First-principles data

* an O vacancy near the interface of amorphous Al2O3 on amorphous InGa3Zn2O8, 6.5 Å into the amorphous InGa3Zn2O8 from interface 2, at a site bonded to 1 Ga + 2 In + 1 Zn: TASK (remark: one site in one model; one charge is only metastable; the glass itself may hold the carrier; a nearby site is lower; a lower state of another sort isn't counted; not converged with the cell's size; a lower structure may be missing; the same calculation in HSE06 missed its lab check) E_t − E_v (+2/+1), a-InGa3Zn2O8 2.75 eV